{"formula": "a-GeS2", "case": "one H2O molecule", "xc": "transition-state theory on r2SCAN on r2SCAN+rVV10 geometries", "remark": "not checked against measurements; a learned potential made the glass; uncertain by an order of magnitude or more; a real film may be far more permeable; in some cells a lower path may be missing, or what the saddle joins is unconfirmed, or the barrier is only a lower bound for its path, or one of the path's saddles is unconfirmed, so the barrier may be too low, or the top is approximate, as no saddle converged", "log10 permeability in mol/(m s Pa) at 200 °C (dilute-gas limit, median of 5 cells)": -17.0, "log10 permeability in mol/(m s Pa) at 400 °C (dilute-gas limit, median of 5 cells)": -16.4}
{"formula": "a-Al2O3", "case": "one triplet O2 molecule, at the bottleneck in one periodic cell, closest contact 1.92 Å between O of the gas and Al of the glass, opening centred 1.63 Å from the nearest atom of the undisturbed structure", "xc": "transition-state theory on r2SCAN+rVV10", "remark": "not checked against measurements; a learned potential made the glass; bonds of the glass change; the search can miss sites where the gas takes an electron or reacts; for the intact gas, which may also react with the glass; the gas reacts beyond the saddle; the gas is partly an ion, which semilocal DFT favours; some of the gas's spin passes to the glass; a lower path may be missing; uncertain by an order of magnitude or more; a real film may be far more permeable", "log10 P at 25 °C for that cell (dilute-gas permeability P in mol/(m·s·Pa))": -96.4, "log10 P at 200 °C for that cell (dilute-gas permeability P in mol/(m·s·Pa))": -66.7, "log10 P at 400 °C for that cell (dilute-gas permeability P in mol/(m·s·Pa))": -51.6}
{"formula": "a-TiSi2O6", "case": "one NH3 molecule, at one cell's bottleneck, in a ring of 3 Ti, 3 Si and 6 O atoms, centred 1.84 Å from the nearest atom of the undisturbed glass, closest contact H to O 2.00 Å", "xc": "transition-state theory on r2SCAN+rVV10", "remark": "not checked against measurements; a learned potential made the glass; may hold only below about 10^-7 Pa; uncertain by an order of magnitude or more; a real film may be far more permeable", "log10 P at 25 °C for that cell (dilute-gas permeability P in mol/(m·s·Pa))": -23.1}
{"formula": "amorphous Y2Si2O7", "case": "one triplet O2 molecule", "xc": "transition-state theory on PBE0-D3(BJ) on r2SCAN+rVV10 geometries", "remark": "not checked against measurements; a learned potential made the glass; the search can miss sites where the gas takes an electron or reacts; uncertain by an order of magnitude or more; a real film may be far more permeable; in some cells a lower path may be missing, or what the saddle joins is unconfirmed, or the barrier is only a lower bound for its path, or the gas is partly an ion, which semilocal DFT favours, or some of the gas's spin passes to the glass, or one of the path's saddles is unconfirmed, so the barrier may be too low, or the top is approximate, as no saddle converged", "log10 permeability in mol/(m s Pa) at 25 °C (dilute-gas limit, median of 5 cells)": -69.8, "log10 permeability in mol/(m s Pa) at 200 °C (dilute-gas limit, median of 5 cells)": -49.8, "log10 permeability in mol/(m s Pa) at 400 °C (dilute-gas limit, median of 5 cells)": -39.6, "log10 permeability in mol/(m s Pa) at 900 °C (dilute-gas limit, median of 5 cells)": -29.2}
{"formula": "a-SiO2 (normal density, bond-switching model)", "case": "one Cl2 molecule", "xc": "transition-state theory on r2SCAN+rVV10", "remark": "not checked against measurements; the glass is a bond-switching model; may hold only below about 10^4 Pa; uncertain by an order of magnitude or more; a real film may be far more permeable", "log10 permeability in mol/(m s Pa) at 25 °C (dilute-gas limit, median of 5 cells)": -42.9}
{"formula": "Si44O66 model of amorphous SiOₓ with x = 1.5", "case": "one NH3 molecule, at the bottleneck in one periodic cell, closest contact 2.32 Å between H of the gas and O of the glass, opening centred 2.77 Å from the nearest atom of the undisturbed structure", "xc": "transition-state theory on r2SCAN+rVV10", "remark": "not checked against measurements; the glass is a bond-switching model; may hold only below about 10^3 Pa; for the intact gas, which may also react with the glass; the gas only turns or shifts at the saddle; one of the path's saddles is unconfirmed, so the barrier may be too low; uncertain by an order of magnitude or more; a real film may be far more permeable", "log10 P at 25 °C for that cell (dilute-gas permeability P in mol/(m·s·Pa))": -15.4}
{"formula": "borosilicate glass with four B to 15 Si (modelled as Si30B8O72)", "case": "one CO2 molecule, at one cell's bottleneck, in a ring of 6 Si, 2 B and 8 O atoms, centred 1.98 Å from the nearest atom of the undisturbed glass, closest contact C to O 2.32 Å", "xc": "transition-state theory on r2SCAN+rVV10", "remark": "not checked against measurements; the glass is a bond-switching model; uncertain by an order of magnitude or more; a real film may be far more permeable", "log10 P at 200 °C for that cell (dilute-gas permeability P in mol/(m·s·Pa))": -24.1, "log10 P at 400 °C for that cell (dilute-gas permeability P in mol/(m·s·Pa))": -21.7, "log10 P at 900 °C for that cell (dilute-gas permeability P in mol/(m·s·Pa))": -19.0}
{"formula": "amorphous GeSe2", "case": "one Kr atom", "xc": "transition-state theory on r2SCAN on r2SCAN+rVV10 geometries", "remark": "not checked against measurements; a learned potential made the glass; uncertain by an order of magnitude or more; a real film may be far more permeable; in some cells one of the path's saddles is unconfirmed, so the barrier may be too low", "log10 permeability in mol/(m s Pa) at 25 °C (dilute-gas limit, median of 5 cells)": -34.4, "log10 permeability in mol/(m s Pa) at 200 °C (dilute-gas limit, median of 5 cells)": -26.9, "log10 permeability in mol/(m s Pa) at 400 °C (dilute-gas limit, median of 5 cells)": -23.0}
{"formula": "amorphous As2Se3", "case": "one N2 molecule", "xc": "transition-state theory on r2SCAN+rVV10", "remark": "not checked against measurements; a learned potential made the glass; uncertain by an order of magnitude or more; a real film may be far more permeable; in some cells one of the path's saddles is unconfirmed, so the barrier may be too low, or a lower path may be missing, or the top is approximate, as no saddle converged, or what the saddle joins is unconfirmed, or the barrier is only a lower bound for its path", "log10 permeability in mol/(m s Pa) at 25 °C (dilute-gas limit, median of 5 cells)": -31.4, "log10 permeability in mol/(m s Pa) at 200 °C (dilute-gas limit, median of 5 cells)": -25.2, "log10 permeability in mol/(m s Pa) at 400 °C (dilute-gas limit, median of 5 cells)": -21.9}
{"formula": "a-La2Si2O7", "case": "one H2 molecule", "xc": "transition-state theory on r2SCAN+rVV10", "remark": "not checked against measurements; a learned potential made the glass; uncertain by an order of magnitude or more; a real film may be far more permeable; in some cells a lower path may be missing, or the barrier is only a lower bound for its path, or a structure isn't fully relaxed, or the top is approximate, as no saddle converged", "log10 permeability in mol/(m s Pa) at 25 °C (dilute-gas limit, median of 5 cells)": -31.5, "log10 permeability in mol/(m s Pa) at 200 °C (dilute-gas limit, median of 5 cells)": -24.8, "log10 permeability in mol/(m s Pa) at 400 °C (dilute-gas limit, median of 5 cells)": -21.3, "log10 permeability in mol/(m s Pa) at 900 °C (dilute-gas limit, median of 5 cells)": -17.7}
{"formula": "Si40O70 model of amorphous SiOₓ with x = 1.75", "case": "one NH3 molecule", "xc": "transition-state theory on r2SCAN on r2SCAN+rVV10 geometries", "remark": "not checked against measurements; the glass is a bond-switching model; uncertain by an order of magnitude or more; a real film may be far more permeable; in some cells a lower path may be missing", "log10 permeability in mol/(m s Pa) at 200 °C (dilute-gas limit, median of 5 cells)": -24.5, "log10 permeability in mol/(m s Pa) at 400 °C (dilute-gas limit, median of 5 cells)": -22.0, "log10 permeability in mol/(m s Pa) at 900 °C (dilute-gas limit, median of 5 cells)": -19.2}
{"formula": "amorphous In2O3", "case": "one H2 molecule", "xc": "transition-state theory on rev-vdW-DF2 on r2SCAN+rVV10 geometries", "remark": "not checked against measurements; a learned potential made the glass; for the intact gas, which may also react with the glass; uncertain by an order of magnitude or more; a real film may be far more permeable; in some cells a lower path may be missing, or the barrier is only a lower bound for its path", "log10 permeability in mol/(m s Pa) at 25 °C (dilute-gas limit, median of 5 cells)": -50.5, "log10 permeability in mol/(m s Pa) at 200 °C (dilute-gas limit, median of 5 cells)": -36.9, "log10 permeability in mol/(m s Pa) at 400 °C (dilute-gas limit, median of 5 cells)": -30.0}
{"formula": "amorphous LaAlO3", "case": "one Ne atom", "xc": "transition-state theory on PBE0-D3(BJ) on r2SCAN+rVV10 geometries", "remark": "not checked against measurements; a learned potential made the glass; uncertain by an order of magnitude or more; a real film may be far more permeable; in some cells the top is approximate, as no saddle converged", "log10 permeability in mol/(m s Pa) at 25 °C (dilute-gas limit, median of 5 cells)": -48.3, "log10 permeability in mol/(m s Pa) at 200 °C (dilute-gas limit, median of 5 cells)": -35.6, "log10 permeability in mol/(m s Pa) at 400 °C (dilute-gas limit, median of 5 cells)": -29.2}
{"formula": "amorphous hydrogenated silicon carbonitride (a-SiCN:H) containing 21 at.% hydrogen (Si46N32C26H28 model)", "case": "one HCl molecule, at one cell's bottleneck, in a ring of 10 Si, 6 C and 4 N atoms, centred 1.77 Å from the nearest atom of the undisturbed glass, closest contact H to H 1.42 Å", "xc": "transition-state theory on r2SCAN+rVV10", "remark": "not checked against measurements; the glass is a bond-switching model; for the intact gas, which may also react with the glass; uncertain by an order of magnitude or more; a real film may be far more permeable", "log10 P at 200 °C for that cell (dilute-gas permeability P in mol/(m·s·Pa))": -24.6, "log10 P at 400 °C for that cell (dilute-gas permeability P in mol/(m·s·Pa))": -21.7}